formula & symmetry & case & functional & surface energy γ [J/m²] \\
\hline
orthorhombic RhScSi & Pnma & (101) slab, Sc$_2$Si-terminated, with Rh beneath & r²SCAN & 1.65 \\
monoclinic Ru$_2$Si & C2/m & (20$\bar{1}$) slab, RuSi-terminated, with Ru beneath & r²SCAN & 2.10 \\